DFT results

[r2SCAN+rVV10] As1 Cd1 Pt5 in P4/mmm: share of sunlight that a flat surface absorbs = 36 %, plasmonic quality −ε1/ε2 at 633 nm = 0.20, reflectance at 633 nm = 66 %, transmittance of daylight through a film 10 nm thick = 15 %, contrast of the reflectance between polarisations at 633 nm = 6 points, mean ε2 of the transitions between bands from 800 to 2500 nm = 42.4
[DFT-r2SCAN] Al1 Ge1 Li3 in R3m: share of sunlight that a flat surface absorbs = 49 %, plasmonic quality −ε1/ε2 at 250 nm = 1.36, reflectance at 250 nm = 69 %, transmittance of daylight through a film 10 nm thick = 18 %
[DFT-r2SCAN] Cu2 Mg6 Pd1 in I4/mmm: share of sunlight that a flat surface absorbs = 22 %, plasmonic quality −ε1/ε2 at 633 nm = 0.94, reflectance at 633 nm = 76 %, transmittance of daylight through a film 10 nm thick = 22 %
[DFT-r2SCAN] Ca1 Mg2 Sn2 in I4/mmm: share of sunlight that a flat surface absorbs = 33 %, plasmonic quality −ε1/ε2 at 300 nm = 1.08, reflectance at 300 nm = 66 %, transmittance of daylight through a film 10 nm thick = 21 %
[r2SCAN+rVV10] Au1 Se1 Te1 in P2/c: share of sunlight that a flat surface absorbs = 39 %, plasmonic quality −ε1/ε2 at 633 nm = 0.24, reflectance at 633 nm = 65 %, transmittance of daylight through a film 200 nm thick = 0.0 %, contrast of the reflectance between polarisations at 633 nm = 2 points
[r2SCAN+rVV10] B2 C2 Lu1 in P4/mbm: share of sunlight that a flat surface absorbs = 46 %, plasmonic quality −ε1/ε2 at 633 nm = 0.00, reflectance at 633 nm = 45 %
[DFT-r2SCAN] Ga1 Li1 Mg1 in P-3m1: share of sunlight that a flat surface absorbs = 25 %, plasmonic quality −ε1/ε2 at 300 nm = 2.45, reflectance at 300 nm = 80 %, transmittance of daylight through a film 10 nm thick = 15 %
[DFT-r2SCAN] N4 Sc1 Ti3 in Pm-3m: share of sunlight that a flat surface absorbs = 32 %, plasmonic quality −ε1/ε2 at 633 nm = 2.71, reflectance at 633 nm = 77 %, contrast of the reflectance between polarisations at 633 nm = 0 points, ratio of the second-greatest to the greatest of the three principal plasma energies = 1
[DFT-r2SCAN] Ca2Mg2Hg in I4/mmm: share of sunlight that a flat surface absorbs = 20 %, plasmonic quality −ε1/ε2 at 532 nm = 2.43, reflectance at 532 nm = 80 %, transmittance of daylight through a film 10 nm thick = 51 %, contrast of the reflectance between polarisations at 532 nm = 22 points
[DFT-r2SCAN] Cd3Si8C8 in P-3m1: share of sunlight that a flat surface absorbs = 46 %, plasmonic quality −ε1/ε2 at 633 nm = 0.92, reflectance at 633 nm = 66 %, contrast of the reflectance between polarisations at 633 nm = 19 points, ratio of the second-greatest to the greatest of the three principal plasma energies = 1, transmittance of daylight through a film 10 nm thick = 61 %
[r2SCAN+rVV10] Te1 Ti1 in P6_3/mmc: share of sunlight that a flat surface absorbs = 58 %, plasmonic quality −ε1/ε2 at 633 nm = 0.00, reflectance at 633 nm = 35 %, transmittance of daylight through a film 10 nm thick = 45 %, contrast of the reflectance between polarisations at 633 nm = 4 points
[DFT-r2SCAN] Ag3 O1 in P-31m: share of sunlight that a flat surface absorbs = 60 %, transmittance of daylight through a film 200 nm thick = 0.0 %, ratio of the second-greatest to the greatest of the three principal plasma energies = 0.78, reflectance at 555 nm = 39 %, plasmonic quality −ε1/ε2 at 555 nm = 0.00, contrast of the reflectance between polarisations at 555 nm = 2 points
[r2SCAN+rVV10] Cu2 Ni1 Sn1 in F-43m: share of sunlight that a flat surface absorbs = 34 %, plasmonic quality −ε1/ε2 at 800 nm = 1.27
[DFT-r2SCAN] BaMg2Ge2 in I4/mmm: share of sunlight that a flat surface absorbs = 54 %, plasmonic quality −ε1/ε2 at 555 nm = 0.00, reflectance at 555 nm = 48 %, transmittance of daylight through a film 10 nm thick = 24 %, contrast of the reflectance between polarisations at 555 nm = 5 points
[DFT-r2SCAN] Al1 Li8 N1 in P3m1: share of sunlight that a flat surface absorbs = 16 %, plasmonic quality −ε1/ε2 at 800 nm = 5.88, reflectance at 800 nm = 92 %, transmittance of daylight through a film 10 nm thick = 76 %, contrast of the reflectance between polarisations at 800 nm = 3 points, ratio of the second-greatest to the greatest of the three principal plasma energies = 1
[DFT-r2SCAN] Hf1 Pt2 in I4/mmm: share of sunlight that a flat surface absorbs = 51 %, plasmonic quality −ε1/ε2 at 450 nm = 0.00, reflectance at 450 nm = 40 %, contrast of the reflectance between polarisations at 450 nm = 4 points